DFT results

Formula, Method, Interfacial energy σ [J m⁻²]
Sn on InAs(110), r²SCAN, 0.374
interface between Ru2Si and InAlAs2(110), r²SCAN, 1.13
interface between NbGe2 and Ge(111), r²SCAN, 1.48
interface between NbB2 and AlSb(110), r²SCAN, 1.10
HfSi2 on BP(001), r²SCAN, 1.16
interface between Rh and CdZnTe2(001), r²SCAN, 0.768
interface between LaSi2 and GaAs(110), r²SCAN, 0.104
interface between Ca and ZnS(001), r²SCAN, -5.17
interface between IrSi and CdZnTe2(001), r²SCAN, 1.46
interface between Ba and InGaP2(110), r²SCAN, -1.80
interface between Ag and Si(001), r²SCAN, 0.939
interface between LaSi2 and SiGe(001), r²SCAN, 0.755
interface between Cr3Si and SiGe(110), r²SCAN, 1.72
interface between Lu3Si5 and InAlAs2(110), r²SCAN, 0.0240
interface between Li and CdSe(10-10), r²SCAN, -3.74
interface between W and InP(110), r²SCAN, 1.79
"interface between C49-TiSi2 and Si(110), with Pd segregated at the interface", r²SCAN, 0.921
interface between TiC and InGaP2(110), r²SCAN, 0.539
interface between W5Si3 and Ge(110), r²SCAN, 1.41
interface between VSi2 and Si(111), r²SCAN, 1.92
interface between Zr and CdTe(110), r²SCAN, -0.0445
Tm on In2AsP(001), r²SCAN, -2.81
YAs on ZnS(110), r²SCAN, 0.111
Sb on InAs(110), r²SCAN, 0.553
interface between IrO2 and GaP(001), r²SCAN, -1.68
Ca on AlGaSb2(110), r²SCAN, -2.54
Zr5Si3 on ZnSe(001), r²SCAN, 0.139
interface between Be and Ga2AsP(110), r²SCAN, 1.72
interface between Re and Ga2AsSb(001), r²SCAN, 1.40
interface between Os and GaP(110), r²SCAN, 1.56
interface between EuSi2 and ZnTe(110), r²SCAN, -0.0894
interface between Ba and InP(110), r²SCAN, -2.27